DFT results

1. BiSbTe₃ (R3m), P = 6 GPa: GGA-PBEsol unit-cell edge length a 4.224 Å, lattice parameter c 27.80 Å, D_calc 8.273 g/cc, mean nearest-neighbour distance 3.046 Å, minimum first-shell coordination distance d_min of Sb 3.026 Å, first-shell Sb bond distance (max.) 3.047 Å